Computed values

Task: estimate the rev-vdW-DF2 on r²SCAN+rVV10 geometries result for isolated K atom on defective free-standing ML 1H-MoSe<sub>2</sub> (one V_Se, upper Se sublayer) (remark: the same calculation in r2SCAN+rVV10 missed its lab check).
Answer: −ΔE<sub>ads</sub> at the most stable site, relative to the free atom 2.37 eV, E<sub>TS</sub> (through-sheet penetration, free atom = 0) 5.16 eV, energy relative to an adatom on the pristine sheet at its deepest site -1.10 eV and energy at the top of the pass-through path measured from the adatom state on the pristine monolayer 6.43 eV

Q: What does rev-vdW-DF2 give for Au adatom on freestanding monolayer 1T-ZrS<sub>2</sub> (remark: depends on the cell's size; not checked against measurements)?
A: The binding energy of the free neutral atom to the sheet (positive if bound) is 1.62 eV.

Task: estimate the harmonic transition-state theory on RPBE//rev-vdW-DF2 result for the decomposition of surface-bound (CH<sub>3</sub>)<sub>3</sub>CNH to surface-bound (CH<sub>3</sub>)<sub>3</sub>CN and hydrogen adatom on Mo(111).
Answer: base-10 logarithm of the forward reaction rate constant in s⁻¹ at 200 °C 4.3, base-10 logarithm of the forward reaction rate constant in s⁻¹ at 300 °C 5.9, base-10 logarithm of the forward reaction rate constant in s⁻¹ at 400 °C 7.1 and log10 of the reverse rate coefficient in s⁻¹ per surface site at 300 °C, for unit coverages of the reacting species 5.5

Q: What does transition-state theory on optB88-vdW//r²SCAN+rVV10 give for HfCl4 adsorbed on (101)-oriented α-cristobalite SiO<sub>2</sub> with single ≡Si–OH groups at a surface concentration of 4.9 nm⁻² (1.63 nm² supercell) (remark: not checked against measurements)?
A: The Arrhenius E<sub>a</sub> for molecular desorption at 250 °C is 1.04 eV, the log10 k<sub>des</sub> (k<sub>des</sub> in s⁻¹) for desorption of the intact molecule at 150 °C is 5.5, the log10 k<sub>des</sub> (k<sub>des</sub> in s⁻¹) for desorption of the intact molecule at 250 °C is 7.9, the log10 k<sub>des</sub> (k<sub>des</sub> in s⁻¹) for desorption of the intact molecule at 350 °C is 9.5 and the log10 k<sub>des</sub> (k<sub>des</sub> in s⁻¹) for desorption of the intact molecule at 450 °C is 10.6.

Task: estimate the ωB97M-V//ωB97X-D3(BJ) result for the gas-phase dissociative electron attachment e⁻ + Hf(NMe2)3(OH) → Hf(NMe2)2(OH) + NMe2⁻ (remark: not checked against measurements).
Answer: thermochemical onset at 0 K 3.65 eV

Task: estimate the r²SCAN result for a random bcc W0.5Mo0.5 alloy.
Answer: average net atomic charge of Mo from Bader analysis 0.09 e and average net atomic charge of W from Bader analysis -0.09 e

Q: What does BEEF-vdW on rescaled rev-vdW-DF2 geometries give for In_Ir in the outermost atomic layer of Ir(100) (remark: the same calculation in rev-vdW-DF2 missed its lab check on pure metals; the real surface reconstructs, unlike this one)?
A: The ΔE<sub>sub</sub> (In from InH<sub>3</sub>(g) − 3/2 H<sub>2</sub>(g), Ir to Ir(s)) is -3.49 eV and the energy of the impurity at this site relative to the same kind of site 3.8 Å deep (negative means more stable here) is -2.11 eV.

Task: estimate the ωB97M-V/SMD//B3LYP-D4 result for the second reaction intermediate (IM2) in the aqueous-phase Ge–Sn scission of the GeSn model cluster GeH<sub>2</sub>(OH)-SnH<sub>3</sub> by HF (3 further explicit waters, etchant at 1 mol/L, associative path; at this point: with the bond broken and a new group on the center).
Answer: IAO net charge q(Ge) of the central atom 1.25 e, IAO partial charge of the leaving tin atom -0.05 e and Wiberg bond order of the new Ge–F bond 0.57

Q: What does HSE give for Zr on Si's site in β-Si3N4 (space group P63/m) (charge -1, spin 1/2, about Cs symmetry, nucleus: N with 3 Si at 1.73 to 1.76 Å, 3.16 Å from the atom with the most spin)?
A: The smallest-magnitude principal value of the ¹⁴N hyperfine tensor is 22.2 MHz, the principal component of A(¹⁴N) with the second-largest magnitude is 22.3 MHz, the largest-magnitude principal value of the ¹⁴N hyperfine tensor is 26.1 MHz and the part of the ¹⁴N hyperfine constant a<sub>iso</sub> due to core-electron spin polarization is -0.60 MHz.

Q: What does transition-state theory on r²SCAN-D4//PBE0-D3(BJ) give for the gas-phase reaction Zr(NMe2)3(OMe) → ZrH(NMe2)3 + HCHO (remark: not checked against measurements; the saddle lies below the separated products)?
A: The log10(k∞/s⁻¹) at 200 °C is -13.4, the log10(k∞/s⁻¹) at 300 °C is -8.8 and the log10(k∞/s⁻¹) at 400 °C is -5.4.

Q: What does rev-vdW-DF2//r²SCAN+rVV10 give for the reaction [C5H6O2]H* + RuCpEt(CO)2 → [C5H6O2]Ru(C5H5)(CO)2* + C2H6 (RuCpEt(CO)2 = dicarbonyl(cyclopentadienyl)(ethyl)ruthenium) at a full inhibitor layer of acetylacetone (enol) (bound by Hacac → C5H7O2* + ½ H2; 2.5 per nm²) on clean (0001) surface of ruthenium (1.57 nm² supercell) (remark: not checked against measurements)?
A: The saddle-point energy relative to the isolated reactants is 1.40 eV, the E<sub>a</sub> from the adsorbed state is 2.09 eV and the reaction energy from the separated reactants to the adsorbed products is 0.08 eV.

Task: estimate the r²SCAN-D4//ωB97X-D3(BJ) result for the gas-phase dissociative ionization e⁻ + ZnH(NEt2) → Zn(NEt2)⁺ + H + 2 e⁻ (remark: not checked against measurements).
Answer: thermochemical onset at 0 K 10.42 eV

Task: estimate the B3LYP-D4/C-PCM result for the first transition state in the aqueous cleavage of the Si-O bond of Si(OSiH3)2(OH)-OSiH3 (a cluster model of SiO2) by HF with H3PO4 (3 further explicit waters, etchant at 1 mol/L, its parts already together, associative path; at this point: Si-F forms).
Answer: Si–O distance to the leaving group 1.633 Å, imaginary-mode frequency ν<sub>i</sub> (magnitude) 131 cm-1, forming Si–F bond distance 2.142 Å and ∠(incoming group···central atom–leaving group) 82 deg

Task: estimate the optB86b-vdW on r²SCAN geometries result for Mo on Ti's site in RuTi (space group Pm-3m) (rich limits set by the pure elements or spontaneous vacancies, ignoring other compounds) (remark: not checked against measurements).
Answer: heat of solution of bulk molybdenum at the Ru-rich limit 0.46 eV and heat of solution of bulk molybdenum at the Ti-rich limit 1.99 eV

Q: What does LAK on r²SCAN geometries give for Tl-substituted SiGe (F-43m, 1.56% Tl occupancy on the Ge site, 3.7×10²⁰ cm⁻³) (ordered alloy phase, periodic dopants in the neutral charge state, undoped r2SCAN lattice vectors, spin-orbit effects omitted) (remark: not checked against measurements)?
A: The ΔE<sub>V</sub> on doping (host-core aligned) is 0.150 eV, the retained spectral weight at the valence band maximum (VBM) is 81 %, the thallium character of the valence band edge is 6.7 %, the E<sub>C</sub>(doped) − E<sub>C</sub>(undoped) with the host cores aligned is 0.027 eV, the fraction of spectral weight preserved at the conduction band edge is 99 % and the projection of the CBM state onto Tl is 0.6 %.

Task: estimate the TASK result for Cu<sub>2</sub>ScAl (space group Fm-3m) (remark: not checked against measurements).
Answer: ρ₀λ figure of merit in the constant-mean-free-path approximation 12.4 ×10⁻¹⁶ Ω m²